- tetragonal PbBi [P4/mmm], -3% (110) biaxial strain, out-of-plane dimension fixed: PET-OMAD-S (machine-learned potential) energy relative to the unstrained cell 19.16 meV/atom, mean in-plane stress, positive in tension -3.643 GPa
- hexagonal NbAl5 [P6322], [0001] axis strained by +1.6%, remaining dimensions unchanged: AM05 energy relative to the unstrained cell 2.272 meV/atom, uniaxial stress, positive in tension 3.119 GPa
- Cd2SSe [R3m], -3% biaxial strain in the (0001) plane: Stillinger-Weber (force field) energy relative to the unstrained cell 19.41 meV/atom, mean in-plane stress, positive in tension -4.090 GPa
- rhombohedral Al2PAs [R3m], uniaxially strained by +3% along [0001]: GFN1-xTB (tight binding) energy relative to the unstrained cell 6.529 meV/atom, uniaxial stress, positive in tension 3.241 GPa
- beta-stannous selenide [Cmcm], [100] axis strained by -3%, remaining dimensions unchanged: LDA energy relative to the unstrained cell 7.450 meV/atom, uniaxial stress, positive in tension -3.189 GPa
- orthorhombic RuPdGe2 [Pmn21], +1.5% (100) biaxial strain, out-of-plane dimension fixed: PBE energy relative to the unstrained cell 8.334 meV/atom, mean in-plane stress, positive in tension 5.511 GPa
- monoclinic ZrWSn2S8 [C2/m], shear strain of +1.12% between the [010] and [001] directions: MACE-MPA-0 (machine-learned potential) energy relative to the unstrained cell 0.121 meV/atom, shear stress 0.151 GPa
- TiVO4 [Cmmm], +1.6% biaxial strain in the (100) plane, other dimensions held: MACE-MPA-0 (machine-learned potential) energy relative to the unstrained cell 8.737 meV/atom, mean in-plane stress, positive in tension 7.992 GPa